Calculated properties

Formula	Space group	System	Functional	Remark	Result
indium monophosphide (InP)	F-43m, No. 216	substitutional Cd on the In site at the P-core 30° Shockley partial, Burgers vector 1/6⟨112⟩, line along ⟨110⟩, glide plane (111), core structure: glide set, with its core atoms paired along the line, one defect per 16.7 Å of line	r2SCAN	this method missed its lab check in Si; includes the potential of a charged line, which depends on the cell	binding energy to the dislocation (positive if they attract, Fermi level 0.49 eV above the valence band) 0.38 eV; binding energy to the dislocation (positive if they attract, Fermi level 0.99 eV above the valence band) 0.38 eV
carborundum (SiC)	F-43m, No. 216	interstitial Si at the Si core of the 90° Shockley partial, Burgers vector 1/6⟨112⟩, line along ⟨110⟩, glide plane (111), core structure: glide set, with the double-period reconstruction, one defect per 12.3 Å of line	r2SCAN	this method missed its lab check in Si; the core shifts or is rebuilt, so it depends on the defects' spacing; an electronic state is unsure	binding energy to the dislocation (positive if they attract, Fermi level 0.52 eV above the valence band) 3.05 eV; binding energy to the dislocation (positive if they attract, Fermi level 1.72 eV above the valence band) 4.18 eV